First-principles data

With HSE12, we obtain for a sheet of NbSe2Cl2 (space group P-1) (1 layer) a calculated band gap E_g of 2.48 eV.
With HISS+SOC, we obtain for LiLuS2 (space group I41/amd) a calculated band gap E_g of 3.37 eV.
With MACE-MPA-0 (machine-learned potential), we obtain for Mn3Fe2Co2 (space group R3m) a lowest optical-branch frequency at the BZ center (negative for an imaginary mode) of 62.64 cm-1.
With r2SCAN+SOC, we obtain for the Ba-Zn-In compound Ba4ZnIn2 (space group I4/mmm) a N(E) within ~0.4 eV of E_F of 0.883 states/eV per atom.
With DFT-PBEsol, we obtain for Cu2HgGeS3Se (space group Cm) an E_f of -0.31 eV/atom.
Calculations on a sheet of PbMnBr4 (space group P2/m) (2 layers) with HISS yield a maximum local spin moment of 4.717 μ_B.
With r2SCAN+D3(BJ), we obtain for In18Ga6SbSe23 (space group P31m) a lattice parameter along the a axis of 6.885 Å and a c-axis lattice parameter of 33.31 Å.
Calculations on a sheet of TeAsCl (space group P63mc) (2 layers) with mBEEF (remark: doubtful) yield an electron affinity (EA) of 7.12 eV.
With DFT-HSE06, we obtain for the (110) facet of Ta-W compound Ta5W3 (space group P4/mmm) (11.4 Å slab) an E_vac − E_F of 4.95 eV.
With rVV10, we obtain for a Se_Mo (q = 0) center in W3MoSe4Te4 (space group P-6m2) (48-atom supercell, elemental reference states) an energy of formation of 3.99 eV.
Calculations on a S_Cl center in a sheet of thallium oxychloride (TlOCl) (1 of 8 replaced) with DFT-HSE06 (remark: doubtful) yield an E_vac − E_VBM of 8.06 eV.
Calculations on the (110) surface of Y2SbTe (space group P4/mmm) (15.3 Å film) with DFT-PBEsol yield an E_vac − E_F of 3.35 eV.
Calculations on InGa2P2Sb (space group Imm2) with SevenNet-0 (machine-learned potential) yield a G_Hill of 19.96 GPa, an aggregate Young's modulus Y (VRH) of 53.09 GPa, a Poisson's ratio ν_H in the Hill approximation of 0.330, an empirical Vickers hardness estimate of 3.014 GPa, a speed of sound (longitudinal, polycrystalline) of 4.045 km s⁻¹ and a polycrystalline transverse sound velocity of 2.038 km s⁻¹.
With DFT-r2SCAN, we obtain for the (101) surface of Mg2Y3Sc (space group P4/mmm) (13.9 Å film) (remark: doubtful: the cells may differ in a second way, such as a distortion that only some of them made, so their differences needn't come from the stated change) an E_vac − E_F of 3.25 eV.
Calculations on MgZnPbSnTe4 (space group P2/m) with PET-OMAD-S (machine-learned potential) yield a V/N of 28.0 Å3/atom.
Calculations on a V_Au (q = 0) center in Au-Ag compound Au3Ag (space group P63/mmc) (in the silver-rich limit, using a cell of 24 atoms) with DFT-PBEsol yield an energy of formation of 0.88 eV.
Calculations on the Pt-Cu compound Pt2Cu3 (space group C2/m) with r2SCAN+SOC yield a N(E) within ~0.4 eV of E_F of 0.565 states/eV per atom.
With DFT-HSE06, we obtain for the (010) facet of BiAs3Se6 (space group P21/m) (7.7 Å slab) a calculated minimum direct band gap of 1.233 eV.
With DFT-HSE06, we obtain for the (110) facet of Ti-Mo-Ru compound Ti2Mo2Ru (space group I4/mmm) (4.4 Å slab) (remark: doubtful: it includes the strain energy of another functional's geometry) a surface formation energy of 2.79 J m-2.
With DFT-PBEsol, we obtain for Se substituting for I (site 2 of 3) in La6Ge3I5 (space group P-1) (1 in 10) a N(E) within ~0.4 eV of E_F of 0.275 states/eV per atom.
With v2-sregTM, we obtain for a Sc_Sr center in Sr2TiTaO6 (strontium titanium tantalum oxide) (space group Fm-3m) (1 of 8 replaced) (remark: doubtful: the cell's symmetry or starting geometry may have kept it from a lower structure) a N(E) within ~0.4 eV of E_F of 0.366 states/eV per atom.
Calculations on a free-standing 2D crystal of Te2As2Se with r2SCAN+D3(BJ) yield an electron affinity (EA) of 4.11 eV.
Calculations on a Zn_Ge center (4-fold site) in YPt2Ge2 (yttrium platinum germanide) (space group Cmme) (1 of 12 replaced) with PET-MAD-S 1.6 (machine-learned potential) yield a substitution energy E_sub of -0.23 eV.
With MACE-MPA-0+D3(BJ) (machine-learned potential), we obtain for In2Al2Se3Te (space group Pm) an E_f of -0.50 eV/atom.